Calculated properties

Task: estimate the r2SCAN+rVV10 result for titanium-doped ZrO₂ in the polar Pca2_1 phase, Ti on 6.25% of cation sites (film orientation (001), biaxial strain +3%, one Zr₃₀Ti₂O₆₄ SQS, switching path: uniform, polar ↔ spacer layer swap).
Answer: average anion displacement relative to the cations 0.420 angstrom and anion effective charge Z_eff averaged over its displacement -1.83 e

Task: estimate the r2SCAN+rVV10 result for barium-doped ZrO₂ in the polar Pca2_1 phase, Ba on 3.12% of cation sites with compensating V_O on 1.56% of O sites ((001)-oriented film at +2% epitaxial strain, biaxial, one Zr₃₁BaO₆₃ special quasirandom structure, uniform switching through the Pbcm phase, oxygen ions passing through the cation planes).
Answer: average anion displacement relative to the cations 0.721 angstrom and anion effective charge Z_eff averaged over its displacement -2.09 e